{"compound": "dangling bond of N3≡Ga• type near the SiO₂ interface with both polar faces of Al₀.₂₅Ga₀.₇₅N", "system": "0.6 Å into the Al0.25Ga0.75N from interface 1, the metal face, (0001), of Al0.25Ga0.75N against SiO2, total charge 0, reaction: among the atoms of Ga• + H2O, a step that breaks Ga-O and O-H and forms Al-O, Ga-H, Ga-O and Ga-O", "method": "RPBE", "remark": "one path at one site in one model; a more direct path may be much lower; may include a change elsewhere in the stack; not checked against measurements", "relative energy of the transition state (zero: separated neutral dangling bond and H₂O gas molecule) [eV]": 0.96}